compound	symmetry	method	mean atomic volume [Å3/atom]
Ba2GeSi	P21/m	r2SCAN	32.4
scandium manganese iron silicide ScMnFeSi2	I-4m2	r2SCAN	14.3
SrRh2Ga2 intermetallic	P4/nmm	r2SCAN	19.0
Mg2CuIn3 intermetallic	Cmcm	r2SCAN	21.3
AcRb3Sb2Se6	C2/m	r²SCAN+rVV10	32.3
Sc3Ni2Cu intermetallic	P-3m1	r2SCAN	16.0
lead mercury fluoride PbHgF6	R-3	r2SCAN	16.0
PdCs2I2Cl2	Pmm2	r²SCAN+rVV10	41.8